Calculated properties

[GGA-PBEsol] NiAl (CsCl-type) Σ9[11̄0](221) STGB with Ru on Ni sites, solute concentration per unit boundary area: 1.35 nm⁻² (remark: not checked against measurements; a lower structure may exist; the solute's site lies off the boundary plane): segregation energy from the same sort of site in bulk NiAl (negative if bound) (most stable site) = 0.07 eV